Calculated properties

Q: What does WC give for orthorhombic InN4Sc2Y (space group Cmmm) (+1% equibiaxial strain in (001))?
A: The energy relative to the unstrained structure is 2.755 meV per atom and the mean in-plane normal stress in the tension-positive convention is 3.929 GPa.

Task: estimate the r2SCAN result for Si5Ge3 (space group P1).
Answer: density of electronic states g(E) within roughly 0.2 eV on either side of the Fermi level 0.064 states/eV per atom